Formula & Symmetry & Case & Functional & Remark & Result \\
\hline
Si2 Ti1 & Cmcm & free-standing 1.58 nm thick (010) film, 11 atomic planes, both surfaces ending in Si 1.99 Å above the adjacent Ti plane as cut & RPBE on rescaled r²SCAN geometries & not checked against measurements & excess energy over the bulk crystal (0 K, surplus atoms referred to diamond Si) 0.179 eV/atom; excess energy per nominal surface area (0 K, surplus atoms referred to diamond Si) 1.56 J/m² \\
Al3 Ru2 & I4/mmm & free-standing 1.26 nm thick (101) film, 21-layer slab, Al-terminated on both sides, outermost Al–Al interlayer spacing 0.58 Å before relaxation & PBEsol on rescaled r²SCAN geometries & not checked against measurements & excess energy over the bulk crystal (0 K, surplus atoms referred to Al metal) 0.249 eV/atom; excess energy per nominal surface area (0 K, surplus atoms referred to Al metal) 1.87 J/m² \\